Relaxed structures from a DFT study of Ru substituting for Si at the coincidence interface of C54 TiSi2(001) with Ti-terminated TiN(111)

They can include metastable forms and reference structures, such as a clean host or a free molecule. Learned potentials proposed many of the starting structures, and made any amorphous part.

A slab (N57Si84Ti118, net moment 10.7 μB), relaxed in r2SCAN with the first 59 atoms held:
259
Lattice="11.873 4.1324 0 2.3153 12.3972 0 0 0 33.44" pbc="T T F"
N 5.993 2.881 12.629
N 10.833 10.036 12.637
N 9.554 12.662 12.638
N 11.152 15.067 12.637
N 1.489 0.721 12.671
N 3.136 3.07 12.661
N 10.489 5.062 12.72
N 7.623 5.269 12.656
N 4.684 5.479 12.679
N 1.853 5.725 12.714
N 12.097 7.457 12.729
N 9.222 7.666 12.7
N 6.315 7.886 12.724
N 3.45 8.088 12.681
N 7.937 10.29 12.687
N 5.061 10.464 12.736
N 2.166 10.709 12.698
N 12.441 12.46 12.67
N 6.671 12.865 12.661
Ti 6.109 4.567 13.722
Ti 10.93 11.698 13.731
Ti 4.564 2.109 13.843
Ti 7.717 6.919 13.849
Ti 9.324 9.356 13.83
Ti 5.141 12.143 13.834
Ti 1.655 2.391 13.873
Ti 8.968 4.285 13.901
Ti 3.227 4.673 13.916
Ti 4.81 7.104 13.888
Ti 1.941 7.447 13.91
Ti 12.232 9.164 13.885
Ti 3.497 9.743 13.884
Ti 8.077 11.992 13.892
Ti 2.341 12.381 13.874
Ti 12.467 14.15 13.855
Ti 9.672 14.332 13.866
Ti 10.572 6.721 13.986
Ti 6.492 9.552 13.988
Si 6.182 6.657 16.047
Si 10.833 9.557 16.049
Si 13.532 13.508 16.039
Si 8.488 13.602 16.032
Si 1.203 1.204 16.094
Si 3.486 2.709 16.054
Si 8.522 5.519 16.061
Si 8.543 10.79 16.062
Si 3.856 11.013 16.078
Si 10.798 15.091 16.07
Ti 6.071 3.892 16.218
Si 3.765 5.577 16.19
Si 1.316 6.602 16.196
Ti 10.915 12.4 16.217
Ti 1.279 3.96 16.28
Ti 10.782 3.991 16.3
Ti 3.899 8.213 16.301
Ti 8.494 8.15 16.286
Ti 6.212 12.269 16.264
Si 6.184 9.599 16.443
Si 10.831 6.714 16.457
Ti 4.488 2.155 6.504
Ti 1.608 2.373 6.511
Ti 8.991 4.333 6.507
Ti 6.106 4.551 6.503
Ti 3.222 4.767 6.507
Ti 10.603 6.722 6.513
Ti 7.722 6.941 6.51
Ti 4.84 7.161 6.512
Ti 1.958 7.377 6.51
Ti 12.215 9.114 6.511
Ti 9.335 9.328 6.511
Ti 6.455 9.549 6.514
Ti 3.575 9.77 6.515
Ti 10.95 11.723 6.502
Ti 8.069 11.939 6.505
Ti 5.189 12.158 6.512
Ti 2.312 12.38 6.511
Ti 12.569 14.12 6.505
Ti 9.687 14.336 6.499
N 2.988 1.429 7.669
N 7.487 3.607 7.662
N 4.602 3.824 7.663
N 1.723 4.041 7.671
N 11.983 5.781 7.675
N 9.105 5.998 7.674
N 6.219 6.217 7.67
N 3.337 6.436 7.67
N 10.717 8.386 7.674
N 7.835 8.604 7.674
N 4.955 8.823 7.676
N 2.077 9.044 7.672
N 12.332 10.782 7.669
N 9.449 10.995 7.667
N 6.569 11.213 7.671
N 3.691 11.435 7.677
N 11.066 13.393 7.661
N 8.183 13.608 7.662
N 12.685 15.787 7.67
Ti 1.488 0.704 8.904
Ti 5.984 2.88 8.884
Ti 3.102 3.097 8.897
Ti 10.485 5.057 8.91
Ti 7.602 5.276 8.893
Ti 4.717 5.49 8.892
Ti 1.841 5.707 8.904
Ti 12.099 7.447 8.909
Ti 9.216 7.665 8.908
Ti 6.334 7.882 8.91
Ti 3.455 8.1 8.91
Ti 10.832 10.054 8.895
Ti 7.947 10.27 8.903
Ti 5.069 10.488 8.909
Ti 2.19 10.711 8.903
Ti 12.447 12.45 8.89
Ti 9.564 12.664 8.885
Ti 6.682 12.879 8.895
Ti 11.183 15.062 8.893
N 4.486 2.15 10.164
N 1.604 2.374 10.188
N 8.989 4.336 10.173
N 6.1 4.553 10.16
N 3.214 4.766 10.177
N 10.604 6.72 10.19
N 7.723 6.94 10.186
N 4.831 7.161 10.185
N 1.955 7.378 10.178
N 12.216 9.111 10.184
N 9.33 9.321 10.183
N 6.448 9.542 10.194
N 3.571 9.765 10.191
N 10.947 11.72 10.165
N 8.058 11.936 10.171
N 5.184 12.152 10.183
N 12.565 14.125 10.172
N 9.678 14.332 10.156
N 14.18 16.515 10.19
Ti 7.493 3.609 11.426
Ti 4.593 3.826 11.432
Ti 6.208 6.224 11.443
Ti 12.337 10.777 11.444
Ti 9.438 10.984 11.431
Ti 11.062 13.397 11.428
Ti 8.186 13.605 11.437
Ti 2.983 1.427 11.451
Ti 1.724 4.044 11.482
Ti 11.985 5.787 11.489
Ti 9.107 5.997 11.475
Ti 3.337 6.426 11.472
Ti 10.722 8.378 11.473
Ti 7.82 8.6 11.484
Ti 4.952 8.829 11.498
Ti 2.057 9.044 11.457
Ti 6.563 11.204 11.478
Ti 3.681 11.436 11.461
Ti 12.684 15.79 11.473
Ti 4.932 1.941 18.236
Ti 12.07 14.344 18.238
Si 7.369 3.344 18.293
Si 2.592 3.354 18.337
Si 4.872 4.686 18.309
Ti 7.312 6.073 18.321
Si 2.539 8.794 18.337
Ti 9.691 10.207 18.314
Si 2.579 11.589 18.323
Si 12.117 11.601 18.307
Si 9.623 12.949 18.289
Si 4.858 12.964 18.303
Si 9.64 4.723 18.386
Ti 2.557 6.072 18.389
Ti 12.093 6.056 18.426
Si 4.993 7.455 18.403
Si 9.686 7.469 18.432
Si 7.312 8.809 18.421
Si 12.008 8.812 18.394
Ti 4.901 10.229 18.406
Si 7.354 11.557 18.359
Si 4.995 3.32 20.439
Si 7.247 12.96 20.441
Si 12.006 12.965 20.434
Ti 9.651 14.345 20.444
Si 0.165 0.52 20.516
Ti 2.569 1.947 20.477
Si 2.531 4.679 20.501
Si 7.273 4.664 20.475
Ti 4.941 6.048 20.497
Ti 9.69 6.067 20.535
Si 7.341 7.444 20.514
Si 2.589 7.469 20.492
Si 12.094 7.476 20.518
Si 4.908 8.806 20.499
Si 9.657 8.837 20.514
Ti 2.547 10.206 20.477
Ti 7.314 10.213 20.514
Ti 12.066 10.226 20.488
Si 4.955 11.634 20.495
Si 9.723 11.623 20.454
Si 12.066 15.72 20.455
Si 1.36 2.624 22.641
Si 6.122 2.629 22.609
Ti 3.772 4.004 22.604
Ti 8.529 4.013 22.603
Si 1.403 5.384 22.636
Si 6.178 5.39 22.629
Si 10.944 5.39 22.632
Si 3.709 6.747 22.59
Si 8.464 6.759 22.643
Ti 6.112 8.133 22.626
Ti 10.871 8.137 22.632
Si 3.76 9.526 22.595
Si 8.519 9.52 22.648
Si 6.067 10.89 22.596
Si 10.819 10.881 22.579
Ti 3.732 12.28 22.628
Ti 8.475 12.277 22.592
Ti 13.225 12.277 22.601
Si 6.137 13.672 22.573
Si 10.883 13.669 22.559
Si 13.19 15.025 22.614
Si 3.794 2.606 24.721
Si 3.732 5.408 24.725
Si 8.534 5.392 24.749
Ti 3.721 8.129 24.722
Si 6.119 9.562 24.736
Si 10.842 9.559 24.734
Si 3.718 10.856 24.738
Ti 6.119 12.289 24.713
Ti 10.856 12.277 24.697
Si 8.549 13.652 24.741
Si 13.288 13.66 24.747
Si 10.867 14.99 24.712
Si 1.469 1.247 24.77
Ti 1.376 4.005 24.839
Ti 6.15 4.012 24.825
Ti 10.918 4.013 24.801
Si 10.874 6.742 24.759
Si 1.295 6.771 24.751
Si 6.058 6.766 24.766
Ti 8.482 8.131 24.827
Si 8.421 10.897 24.756
Ti 7.272 6.07 26.843
Ti 5.061 1.965 26.854
Si 2.785 3.195 26.866
Si 7.54 3.196 26.852
Si 4.751 4.821 26.872
Si 9.556 4.758 26.897
Ti 2.47 6.053 26.856
Ti 12.144 6.076 26.855
Si 9.868 7.371 26.905
Si 4.887 7.481 26.92
Si 2.547 8.761 26.888
Si 7.115 8.854 26.856
Si 11.861 8.963 26.876
Ti 4.909 10.204 26.913
Ti 9.591 10.199 26.88
Si 2.706 11.581 26.853
Si 7.262 11.659 26.901
Si 11.973 11.66 26.916
Si 4.976 12.917 26.925
Si 9.739 12.896 26.91
Ti 12.115 14.352 26.877
